DFT results

With HSE06@PBE, we obtain for an atomically thin sheet of ordered In0.25Ga0.75Se [#11] (thickness 1 layer) a calculated bandgap of 2.56 eV.

Calculations on the Al3NiPt(11-20) surface [#156] (8.2 Å thin film) with r2SCAN meta-GGA yield an average nearest-neighbor distance of 2.449 Å, a geometric slab thickness excluding atomic radii of 6.224 Å and a minimum nearest-neighbour distance of 2.386 Å.

With DFT (PBEsol), we obtain for a neutral As vacancy (next to 1 Ga and 3 In) in In3GaP2As2 [Pm] (32-atom cell, from the pure elements) an E_f of 1.79 eV.

With DFT (PBEsol), we obtain for the (010) surface of Ga2Al3NP4 [Cm] (5.6 Å film) a surface formation energy of 1.00 J m-2.